We ran DFT (PBEsol) on monolayer PbSnSSe in the SnS structure (Sn, S above, Pb, Se below) (relaxed from a polar start) (remark: not checked against measurements) and found that its mean effective charge of a metal cation over its polar off-centre shift is 4.5 e.
We ran r2SCAN+rVV10 on the band of the Si-O stretch of OH bonded to Si (mixed with the symmetric N-C stretch of CH3 bonded to N; one mode per cell) at the reacting site after the step O-H* + HfCp(NMe2)3 → O-Hf(NMe2)3* + CpH on alpha-cristobalite SiO<sub>2</sub> (101) surface carrying 4.9 × 10¹⁴ single silanols/cm² (1.6 nm² cell) (remark: not checked against measurements; the product may have lower forms) and found that its infrared band strength per cell for out-of-plane polarisation is 1.4 km/mol.
When a slab model of the monoclinic ZrO<sub>2</sub> (-111) surface (P21/c, free-standing, 6 cation layers) (bare, doped with 2 Sm for Zr and 1 O vacancy per 44 Å² cell, dopants in the outermost cation layer) is calculated with one-shot HSE06 on r2SCAN+rVV10 orbitals and geometries (remark: not checked against measurements; the k-mesh can miss a band edge; 4f levels left out), the ionization energy of the surface near the dopants is 6.43 eV, the ionisation potential of the surface furthest from the dopants is 7.60 eV, the electron affinity (EA) at the face closest to the dopants is 1.40 eV, the electron affinity of the far surface is 2.58 eV and the calculated band gap E<sub>g</sub> (counting any surface states) is 5.0 eV.
We ran LAK on r2SCAN geometries on an O atom (bonded to 4 In; 3.91 Å from the defect) at interstitial H (charge -1; as a hydroxyl; nearest metals Ga at 2.4 Å, In at 2.5 Å, In at 2.8 Å, In at 3.0 Å and In at 3.6 Å) in amorphous In-Ga-Zn-O (In:Ga:Zn = 3:2:1) (remark: such values missed their lab check; a learned potential made the glass; it may ionize in a larger cell; metals trap two of the electrons, and in HSE06 such forms are almost never as stable as charge +1) and found that its ¹⁷O C_Q is -1.42 MHz.
When F/Si(111), coverage 7.8 F nm⁻², adsorbed on the clean 2×2 adatom/rest-atom reconstruction (1.53 nm² cell) is calculated with r2SCAN+rVV10 (remark: a rebuilt layer, which a real surface needn't reach; from a provisional projection), the back-bond strength as mean ICOHP before modification, Si–Si bonds that stay intact at surface Si bonding to 1 added F is -5.12 eV and the final-state average ICOHP of the unbroken back bonds to Si of surface Si atoms having 1 added F neighbors is -5.61 eV.
When a nitrogen-on-phosphorus substitution next to an indium-site vacancy (N<sub>P</sub>–V<sub>In</sub>) in indium phosphide (charge -2, spin 1/2, about Cs symmetry, nucleus: P with 3 In at 2.55 to 2.56 Å, with the most spin) is calculated with DD-PBE0 on HSE06 geometries (remark: the isotropic part lacks core polarization), the A<sub>iso</sub>(³¹P) is 230 MHz and the ³¹P dipolar HFC A<sub>dip</sub> (A∥ = A<sub>iso</sub> + 2A_dip) is 223 MHz.
We ran PBE0-D3(BJ)//ωB97X-D3(BJ) on Zr(N(CH<sub>3</sub>)<sub>2</sub>)4(g) + N<sub>2</sub>H<sub>4</sub>(g) → Zr(N(CH<sub>3</sub>)<sub>2</sub>)3(NH<sub>2</sub>NH)(g) + HN(CH<sub>3</sub>)<sub>2</sub>(g) (remark: the same calculation in ωB97M-V missed its lab check on transition metals' reaction enthalpies) and found that its enthalpy change of the reaction at 298 K is -24.1 kJ mol⁻¹.
We ran harmonic transition-state theory on optB88-vdW//rev-vdW-DF2 on the reaction AlH(CH3)Cl* → Al(CH3)Cl* + H* on Al/Cu-terminated θ-CuAl2(101) (remark: the same calculation in rev-vdW-DF2 missed its lab check on barriers) and found that its log10(k<sub>1</sub>/s⁻¹), forward step, T = 200 °C is 12.1, its log10(k<sub>1</sub>/s⁻¹), forward step, T = 300 °C is 12.4, its log10(k<sub>1</sub>/s⁻¹), forward step, T = 400 °C is 12.6, its log10 of the backward rate constant in site⁻¹ s⁻¹ at 300 °C and unit coverages is 11.1 and its common logarithm of the reaction probability per molecule striking the surface from the gas at 300 °C is 0.0.